We ran hybrid DFT (HSE06) on tungsten difluoride dioxide (Pmc2₁) and found that its computed band gap is 3.80 eV.

When CuLaBaSe₃ (Pnma) is calculated with r2SCAN+rVV10, the degree of elongation of the equilibrium particle shape is 1.15, the flatness of the equilibrium crystal shape is 1.091, the relative area of the most exposed facet family in the Wulff construction is 52 %, the mean surface energy of the equilibrium morphology is 0.63 J m-2, the formation energy of a 5 nm nanoparticle is -1.731 eV atom⁻¹ and the sphericity Ψ of the equilibrium particle shape is 0.90.

We ran DFT (r2SCAN) on SnMnCu₂ (Fm3̄m) and found that its density is 8.38 g cm⁻³, its decomposition energy (negative if stable) is 71 meV per atom, its cohesive energy is 3.56 eV atom⁻¹ and its DOS at the Fermi level is 0.25 per eV per atom.

When Ga₆Cu₆Sr (Immm) is calculated with DFT (r2SCAN), the V/N is 14.8 Å³ per atom.

When SrMg2P2 (P-3m1) is calculated with hybrid DFT (HSE06), the computed band gap is 2.11 eV.

We ran DFT (r2SCAN) on TbCoSi (Pnma) and found that its density is 8.16 g cm⁻³, its decomposition energy (negative if stable) is 50 meV per atom and its DOS at the Fermi level is 0.58 per eV per atom.

We ran DFT (r2SCAN) on Al₄Mo₂Hf (I4/mmm) and found that its ΔHf is -0.36 eV atom⁻¹.

When WFeN₂ (P6₃/mmc) is calculated with DFT (r2SCAN), the ΔHf is -0.40 eV atom⁻¹.

We ran r2SCAN+rVV10 on monazite-type lanthanum chromate(V) and found that its compression modulus is 112 GPa.

We ran r2SCAN+rVV10 on Sc₃YO₆ (P2₁/m) and found that its ΔHf is -3.89 eV atom⁻¹.

We ran DFT (r2SCAN) on the (112̄1) surface of NiMnP (P6̄2m) (remark: on the NiP side of (11−21), N next to Mn, H to Mn and Ni) and found that its r2SCAN activation energy for dissociation of adsorbed NH₃ is 1.34 eV, its r2SCAN E_act for surface dissociation of NH₃ (gas-phase initial state) is 0.26 eV and its NH₃ dissociation TS energy (r2SCAN) is 0.257 eV.

When the (010) surface of Mg₁₆PS₁₅ (Fmm2) is calculated with DFT (r2SCAN), the surface formation energy is 0.63 J m-2.

We ran the study of a defect (r2SCAN+rVV10, against HSE06's band edges) on N at an interstitial site in Cu₂SiTe₃ (Cc) and found that its formation energy of the defect with the Fermi level at mid-gap, under growth conditions that favour it is 3.51 eV and its interstitial formation energy at mid-gap (elemental reference) is 1.17 eV.

We ran DFT (r2SCAN) on a neutral N vacancy in TaHfN₂ (Pbcm) and found that its change in total cell magnetization due to one vacancy is 0.00 μ_B.

When ZnHgMg₂S₄ (I4̄2m) is calculated with hybrid DFT (HSE06), the computed lowest direct bandgap is 2.83 eV and the bandgap calculated with spin–orbit coupling (SOC) is 2.81 eV.

When Y₄GeS₃ (R3̄m) is calculated with r2SCAN+rVV10, the density is 4.92 g cm⁻³, the decomposition energy (negative if stable) is 62 meV per atom, the cohesive energy is 5.84 eV atom⁻¹ and the DOS at the Fermi level is 0.26 per eV per atom.

We ran r2SCAN+rVV10 on InGe6Te8 (R-3) and found that its compression modulus is 24 GPa.

We ran r2SCAN0 on CrCa₁₇Ba₉O₂₇ (Cm) and found that its V/N is 15.7 Å³ per atom.

When Pb₃Pd₃Li₂ (P6₃/mcm) is calculated with DFT (r2SCAN), the density is 9.99 g cm⁻³, the decomposition energy (negative if stable) is 39 meV per atom, the cohesive energy is 3.34 eV atom⁻¹ and the DOS at the Fermi level is 0.41 per eV per atom.

We ran r2SCAN+rVV10 on KScO2 (R-3m) and found that its computed band gap is 4.16 eV.

We ran DFT (r2SCAN) on SrP₃ (C2/m) and found that its modulus of rigidity is 30 GPa and its Young's modulus (Y) is 74 GPa.

When the (310) surface of TaZr₄N₄ (I4/m) is calculated with r2SCAN+rVV10, the work function is 2.74 eV.

When Sc incorporated on the Hf sublattice in Hf₂LiNa₃S₆ (C2/m) is calculated with the study of a defect (r2SCAN, against HSE06's band edges), the formation energy of the defect with the Fermi level at mid-gap, under growth conditions that favour it is -0.03 eV.

When InAu₃Ca₃ (Cmcm) is calculated with DFT (r2SCAN), the modulus of rigidity is 21 GPa and the Young's modulus (Y) is 55 GPa.

We ran r2SCAN+rVV10 on potassium carbide (I4₁/acd) and found that its ΔHf is 0.14 eV atom⁻¹.

When Ba2IrO4 (I4/mmm) is calculated with DFT (PBEsol), the V/N is 14.9 Å³ per atom.

We ran DFT (r2SCAN) on GaSrLiN₂ (P2₁/c) and found that its compression modulus is 94 GPa.

We ran DFT (r2SCAN) on PtW (P4/mmm) and found that its modulus of rigidity is 158 GPa and its Young's modulus (Y) is 406 GPa.

When a native F interstitial in tellurium tetrafluoride (P2₁2₁2₁) is calculated with the study of a defect in DD-RSH-CAM (with r2SCAN+rVV10's lattice and size correction), the donor level below the CBM (DD-RSH-CAM) is 4.66 eV, the DD-RSH-CAM acceptor ionisation energy of the defect, measured from the valence band edge is 3.72 eV and the deepest defect level from the nearest band edge (DD-RSH-CAM) is 3.72 eV.

When Cu₁₅Te₈ (P3m1) is calculated with DFT (r2SCAN), the V/N is 19.1 Å³ per atom.

When CrScB₄ (Pbam) is calculated with DFT (r2SCAN), the magnetic moment per atom is 0.00 μB per atom.

We ran DFT (r2SCAN) on a dilute Ru solute in rock-salt ZrC (Fm-3m) and found that its Ru solution enthalpy is 2.36 eV, its solution energy of Ru at the solubility limit is 2.36 eV and its lattice volume change per dissolved ruthenium atom is -6.8 Å3.